Simulation summary

CH₂CHCHCH + O → CH₂CHCCH + OH reaction with all species adsorbed on Rh(100) / RPBE//rev-vdW-DF2 (remark: not checked against measurements) / surface reaction energy ΔE, each adsorbate in its own cell: -0.38 eV
the reaction Ir(acac)* + H* → Ir* + Hacac* on Ir(100), Hacac: acetylacetone (enol), acac: acetylacetonate / RPBE//rev-vdW-DF2 (remark: this method puts whole depositions too far uphill) / surface reaction energy ΔE, each adsorbate in its own cell: 0.17 eV